Computed values

DFT (PBEsol) run on barium strontium magnesium arsenide Ba₂SrMg₂As₄ in C2/m finished: energy of mixing from Ba3Mg2As4 and Sr3Mg2As4 in the C2/m structure = -11.32 meV/atom